DFT results

crystal  symmetry  case  theory  result
BaCu2O3  Cmmm  -  DFT-PBEsol  mean nearest-neighbor separation 2.020 Å; a-axis length 3.975 Å; b lattice parameter 11.48 Å; cell length c 3.872 Å; average Ba-site bond length (8 nearest neighbors) 2.777 Å
Nb3VO8  Pmmm  -2.4% uniaxial strain along [100], other dimensions held  DFT (r2SCAN)  mean nearest-neighbor separation 1.985 Å; shortest Nb–neighbor distance in the first coordination shell 1.971 Å; largest Nb–ligand distance in the first coordination shell 2.053 Å
CaTcF6  R-3  (0001) in-plane biaxial strain of -3%, no out-of-plane cell relaxation  DFT-PBEsol  mean nearest-neighbor separation 1.965 Å; shortest Tc–neighbor distance in the first coordination shell 1.927 Å; largest Tc–ligand distance in the first coordination shell 1.927 Å
Re6IrCo  P4/mmm  lattice parameters set to Mn6IrCo values  DFT (r2SCAN)  mean nearest-neighbor separation 2.452 Å; average Re-site bond length (12 nearest neighbors) 2.490 Å
CdSn5O6  -  sheet, -1.6% biaxial strain in its plane  DFT (r2SCAN)  mean nearest-neighbor separation 2.161 Å; geometric thickness (center to center of the outermost atoms) 2.425 Å; shortest Cd–neighbor distance in the first coordination shell 2.168 Å; largest Cd–ligand distance in the first coordination shell 2.222 Å
Cu4Ag3In3Sn2  R3m  lattice parameters set to Au4Ag3In3Sn2 values  DFT-PBEsol  mean nearest-neighbor separation 2.684 Å; average Cu-site bond length (8 nearest neighbors) 2.811 Å
InB2P2Sb  P3m1  lattice parameters set to GaB2P2Sb values  DFT (r2SCAN)  mean nearest-neighbor separation 2.106 Å; average In-site bond length (4 nearest neighbors) 2.390 Å
PdFeCl4  I-4  spins up-down-up-down  DFT-PBEsol  mean nearest-neighbor separation 2.238 Å
Ba3Cu2P4  C2/m  lattice parameters set to Ba3Ag2P4 values  DFT-PBEsol  mean nearest-neighbor separation 2.606 Å; average Cu-site bond length (3 nearest neighbors) 2.366 Å
Hf3Ta2WN6  P3m1  +3% strain along [11-20], no Poisson relaxation  DFT (r2SCAN)  mean nearest-neighbor separation 2.199 Å; shortest N–neighbor distance in the first coordination shell 2.168 Å; largest N–ligand distance in the first coordination shell 2.363 Å
Ni3Ag6Sn2Bi  P3m1  lattice parameters set to Ni3Cu6Sn2Bi values  DFT (r2SCAN)  mean nearest-neighbor separation 2.550 Å; mean first-shell distance ⟨R⟩ for the Ag site 2.733 Å
Hg4Te2SSe  Cm  on the lattice of Cd4Te2SSe  DFT-PBEsol  mean nearest-neighbor separation 2.644 Å; average Hg-site bond length (4 nearest neighbors) 2.702 Å
zinc-blende MgSe  F-43m  +3% biaxial strain in the (001) plane, other dimensions held  hybrid DFT (HSE06)  mean nearest-neighbor separation 2.625 Å; shortest Se–neighbor distance in the first coordination shell 2.625 Å; largest Se–ligand distance in the first coordination shell 2.625 Å
NbV5  Cmmm  (001) in-plane biaxial strain of -1.5%, no out-of-plane cell relaxation  DFT (r2SCAN)  mean nearest-neighbor separation 2.529 Å; shortest Nb–neighbor distance in the first coordination shell 2.603 Å; largest Nb–ligand distance in the first coordination shell 3.048 Å
BaSc4O7  Pmn2_1  lattice parameters set to BaGa4O7 values  DFT (r2SCAN)  mean nearest-neighbor separation 1.989 Å; average Sc-site bond length (4 nearest neighbors) 1.960 Å
BaCu3O4  Cmmm  +2.25% uniaxial strain along [001], other dimensions held  DFT (r2SCAN)  mean nearest-neighbor separation 2.037 Å; shortest Ba–neighbor distance in the first coordination shell 2.837 Å; largest Ba–ligand distance in the first coordination shell 2.837 Å